DFT results

According to PW91, Se incorporated on the Te sublattice (Se(Te)) in MoSTe in P-3m1 (substitution level 1/8) (remark: doubtful: it includes the strain energy of another functional's geometry) has a substitution energy E_sub of -0.92 eV.

According to PET-OMAD-S (machine-learned potential), Br incorporated on the S sublattice (Br(S)) in Zn2SSe in P-4m2 (substitution level 1/8) has a substitution energy E_sub of 0.81 eV.

At the MACE-MPA-0 (machine-learned potential) level, Si substituting for P (site 2 of 5) in Ga4Al4P5As3 in Cm (1 in 10) shows a substitution energy E_sub of 1.52 eV.

At the PBE+D3(BJ) level, Sb incorporated on the Te sublattice (Sb(Te)) in PtSTe in P-3m1 (substitution level 1/8) shows a substitution energy E_sub of 0.03 eV.